First-principles data

* TiC (space group Fm-3m), Si migration by the interstitial mechanism: optB86b-vdW on r²SCAN geometries (remark: not checked against measurements) migration energy for three-dimensional diffusion 2.58 eV, transition-state solution energy of Si, highest saddle, vs. elemental bulk Si 7.90 eV
* cobalt disilicide (CoSi2) (space group Fm-3m, cubic), Ru diffusion by exchange with a vacancy, replacing cobalt, with a cobalt-site vacancy as its partner: RPBE on r²SCAN geometries (remark: not checked against measurements; an upper bound; activation energies built on it missed their lab check) migration energy for three-dimensional diffusion 2.10 eV, maximum saddle-point energy of the dopant-moving jumps, with the lowest dopant–vacancy pair as zero 2.10 eV
* Re2Al (space group I4/mmm), Re-Al divacancy: r2SCAN (remark: this method missed its lab check on diffusion in compounds; a lower path may exist; uses lower magnetic states in which it wasn't relaxed) basal-plane migration energy 2.23 eV, sum of defect formation energy and basal-plane migration barrier, stoichiometric crystal at 300 °C 7.65 eV, c-axis migration barrier 4.58 eV, defect formation energy plus migration barrier along the c axis, stoichiometric crystal at 300 °C 10.00 eV, migration energy along c, referenced to the lowest-energy metastable state on the migration path 4.42 eV
* V_Al on the Al–Sc-terminated L1_2 Al3Sc(211) surface, lowest-energy termination, no surface reconstruction: RPBE (remark: the same calculation in r2SCAN missed its lab check on pure metals' adatoms; a lower path may exist) migration barrier across [01-1] 2.22 eV, ΔE_f + ΔE_m for diffusive transport perpendicular to [01-1], stoichiometric crystal at 300 °C 2.88 eV
* diffusion of the Ru self-interstitial in bulk CsCl-type RuAl: PBEsol (remark: not checked against measurements) migration energy barrier 0.07 eV
* ZrAl (space group Cmcm, orthorhombic), Zr_i: PBEsol (remark: the same calculation in r2SCAN missed its lab check on diffusion in compounds; its lowest form is Zr on Al's site plus Al interstitial) a-axis diffusion barrier 1.05 eV, diffusion activation energy Q along the a axis, defect formation plus migration, stoichiometric composition at 300 °C 4.38 eV, migration energy along a, referenced to the lowest-energy metastable state on the migration path 0.95 eV, activation energy for migration along [010] 1.09 eV, activation energy for diffusion along b (formation + migration), stoichiometric crystal at 300 °C 4.42 eV, diffusion barrier along [010] with the lowest metastable state along the pathway as the energy zero 0.99 eV
* molybdenum (Mo), diffusion of the Ni_Mo-Vac_Mo complex, path: the lowest for long-range travel: RPBE E_m 1.13 eV
* Mo adatom on Mo/Si-terminated A15 Mo3Si(211), lowest-energy termination, no surface reconstruction: RPBE (remark: the same calculation in r2SCAN missed its lab check on pure metals' adatoms; this ideal face wouldn't be stable in equilibrium) barrier height for migration along the [01-1] direction 1.59 eV, effective diffusion barrier along [01-1], formation energy plus migration barrier, stoichiometric crystal at 300 °C 2.37 eV, migration barrier across [01-1] 1.28 eV, ΔE_f + ΔE_m for diffusive transport perpendicular to [01-1], stoichiometric crystal at 300 °C 2.06 eV, hopping barrier across [01-1] measured from the deepest metastable state on the hop path 0.73 eV
* tungsten silicide (WSi2) (space group I4/mmm, tetragonal), In_i migration: PBEsol on r²SCAN geometries (remark: not checked against measurements; a lower, disordered structure isn't counted) migration barrier within the (001) plane 1.91 eV, upper bound on the barrier to 3D long-range migration, E_m 3.69 eV
* diffusion of the Al vacancy along the Σ5 (310)[001] symmetric tilt grain boundary in CsCl-type IrAl: r2SCAN (remark: not checked against measurements) migration activation energy E_a,m parallel to [001] 1.02 eV, migration activation energy E_a,m parallel to [1-30] 3.42 eV, minimum migration barrier over directions, relative to the bulk value -1.49 eV, migration barrier in the easiest direction minus the bulk's, plus the segregation energy -1.03 eV
* pentamolybdenum trisilicide (Mo5Si3) (space group I4/mcm, tetragonal), Si_Mo–V_Mo defect complex: r2SCAN (remark: this method missed its lab check on diffusion in compounds; a lower path may exist) basal-plane migration energy 4.15 eV, sum of defect formation energy and basal-plane migration barrier, stoichiometric crystal at 300 °C 7.18 eV, in-plane (basal) migration barrier E_m (reference: lowest metastable intermediate on the path) 3.87 eV
* the Al adatom on fcc Al(331), in a larger cell of 135 sites, ideal cut: PBEsol (remark: the same calculation in r2SCAN missed its lab check; a lower path may exist) migration barrier across [-110] 0.81 eV